First-principles data

Within r2SCAN meta-GGA, monoclinic Ta<sub>2</sub>SrSi<sub>4</sub>O<sub>14</sub> [Pc] is found to have a cell volume per atom of 14.2 Å^3/atom.
Within r2SCAN meta-GGA, cubic AmO [Fm-3m] is found to have a cell volume per atom of 16.0 Å^3/atom.
cubic AlSc<sub>2</sub>O<sub>4</sub> [Fd-3m] was studied in r2SCAN meta-GGA, where its cell volume per atom equals 11.1 Å^3/atom.
rhombohedral Nb<sub>2</sub>LaBaO<sub>3</sub>N<sub>3</sub> [R3] was studied in HSE06 hybrid DFT, where its cell volume per atom equals 13.6 Å^3/atom.
Within r2SCAN+rVV10, TaGeSb [P4/nmm] is found to have a cell volume per atom of 18.9 Å^3/atom.
Within r2SCAN meta-GGA, trigonal ordered Sr<sub>0.5</sub>Ca<sub>1.5</sub>GaSi<sub>3</sub> [P3m1] is found to have a cell volume per atom of 21.6 Å^3/atom.
Within HSE06 hybrid DFT, Na2BiNbO6 [P21/c] is found to have a cell volume per atom of 12.2 Å^3/atom.
Within r2SCAN meta-GGA, tetragonal Ga<sub>2</sub>In<sub>2</sub>Tl<sub>2</sub>Te<sub>9</sub> [P-4] is found to have a cell volume per atom of 34.0 Å^3/atom.